Co3NiSi8 (R-3m) | LDA | density of states within about 0.4 eV of the Fermi level: 0.259 states/eV per atom
Se4 Ta3 Te4 W1 (P3m1, No. 156) | LDA (remark: doubtful) | density of states within about 0.4 eV of the Fermi level: 0.601 states/eV per atom
S2 Te2 W1 Zr1 (Pm, No. 6), +1.6% uniaxial strain along [010] | optB88-vdW | density of states within about 0.4 eV of the Fermi level: 0.326 states/eV per atom
Nb3 O9 Pb2 Sn1 (P4/mmm, No. 123), +3% shear strain between [001] and [100] | PBEsol | density of states within about 0.4 eV of the Fermi level: 0.345 states/eV per atom | energy relative to the unstrained cell: 0.198 meV/atom | shear stress: 0.347 GPa
SbB3N4 (Amm2) | r2SCAN | density of states within about 0.4 eV of the Fermi level: 0.217 states/eV per atom
S2 Sn1 Zn1 (I4/mcm, No. 140), on the lattice of SnZnSe2 | PBE | density of states within about 0.4 eV of the Fermi level: 0.517 states/eV per atom
Na1 Nb2 O5 (Cmmm, No. 65) | r2SCAN | density of states within about 0.4 eV of the Fermi level: 0.189 states/eV per atom
Ge1 Mo1 Si1 (P2₁/m, No. 11), +3% uniaxial strain along [100] | PW91 | density of states within about 0.4 eV of the Fermi level: 0.154 states/eV per atom
W3TaGeSi7 (Cm) | r2SCAN | density of states within about 0.4 eV of the Fermi level: 0.198 states/eV per atom
N2 Ta1 Zr1 (P6̄, No. 174) | LAK | density of states within about 0.4 eV of the Fermi level: 0.360 states/eV per atom
AuGaTe2 (P4/mmm), P4/mmm order with 50% unlike pairs | PBEsol | density of states within about 0.4 eV of the Fermi level: 0.432 states/eV per atom
C1 Hf1 N1 Zr1 (Pm, No. 6) | PBE | density of states within about 0.4 eV of the Fermi level: 0.236 states/eV per atom
Bi3 P1 Pt2 (P2₁, No. 4) | revTPSS | density of states within about 0.4 eV of the Fermi level: 0.352 states/eV per atom
Al6 Cu2 Ni1 Ru3 (Cmmm, No. 65), -1.2% uniaxial strain along [010] | PBEsol | density of states within about 0.4 eV of the Fermi level: 0.305 states/eV per atom | energy relative to the unstrained cell: 1.719 meV/atom | uniaxial stress, positive in tension: -3.497 GPa
Cr5 Fe1 Se3 Te3 (P3m1, No. 156), -0.5% biaxial strain in the (0001) plane | PBE | density of states within about 0.4 eV of the Fermi level: 0.699 states/eV per atom | spin polarisation near the Fermi level: 21.07 % | largest spin moment on one atom: 3.621 μB
Fe1 Ni1 S1 Se1 (Pmm2, No. 25), +1% biaxial strain in the (001) plane | rev-vdW-DF2 | density of states within about 0.4 eV of the Fermi level: 0.736 states/eV per atom | largest spin moment on one atom: 1.983 μB | energy relative to the unstrained cell: 1.060 meV/atom | mean in-plane stress, positive in tension: 1.102 GPa